formula & symmetry & functional & net magnetic moment μ [μB per atom] \\
\hline
Ti18S19 & Cm & r²SCAN & 0.00 \\
Sb4SiS8 & F-43m & r²SCAN & 0.00 \\
SrLaAlGeO6 & F-43m & HSE & 0.00 \\
mercury(II) tungstate (HgWO4) & Pca2_1 & r2SCAN+rVV10 & 0.00 \\
Tl2Cu2SnSe4 & Ibam & r2SCAN+rVV10 & 0.00 \\
Ca6Mg23 & Fm-3m & GGA-PBEsol & 0.00 \\
LiSrLa3ZnSb2O12 & Pc & r²SCAN & 0.00 \\
HfTa2O7 & Cm & r²SCAN & 0.00 \\
ordered BaSn0.5Si0.5As2 & C2/c & r²SCAN & 0.00 \\
La18InSn4VO36 & P3 & r²SCAN & 0.00 \\
TiAs2O5 & P2_1/c & HSE & 0.00 \\
Pb2Sc4TiO12 & P-1 & r²SCAN & 0.00 \\
ZnGa2Se2S2 & P-42m & r2SCAN+rVV10 & 0.00 \\
Li6Cu4Be5Sn4SiS20 & I-4 & r2SCANh & 0.00 \\
Lu2Ir3Al9 & Cmcm & r²SCAN & 0.00 \\
Ti4CoBe3 & R-3m & r²SCAN & 0.00 \\
NiCu2Al3 & R-3m & r²SCAN & 0.00 \\
Cs2AgAs & Cmcm & r2SCAN+rVV10 & 0.00 \\
Ba3Nb6Si4O26 & P-62m & r²SCAN & 0.00 \\
LiHfNiAl & F-43m & r²SCAN & 0.00 \\
Ba2Cd(PO4)2 & R-3m & r²SCAN & 0.00 \\
Ca2IrCu & R3m & r2SCAN+rVV10 & 0.00 \\
SrAl4O6 & P-31c & r²SCAN & 0.00 \\
NbRuSi2 & Pnma & DFT-LDA & 0.00 \\